At the transition-state theory on r2SCAN+rVV10 (no better than guessing on published processes) level, the initial uptake of tetrakis(dimethylamido)hafnium after the inhibitor trimethoxy(propyl)silane (100 Pa; a layer with a one-molecule gap in each cell wherever it stays) on bare Ru(0001) versus amorphous HfO2 with 6.7 OH per nm² (precursor at 10 Pa) (remark: this method missed its lab check on sticking probabilities; first steps on ideal surfaces, not a film's selectivity; one patch of a glass that a learned potential made; the limits are for a further step that takes 1 s or no time; this approach missed its lab check on selectivity; uptake on Ru(0001) may be too high) shows a lower bound on log10(r_uptake on Ru(0001) / r_uptake on HfO2) at 150 °C of 4.1 and an upper estimate of log10 of the uptake rate on Ru(0001) relative to HfO2 at 150 °C of 11.6.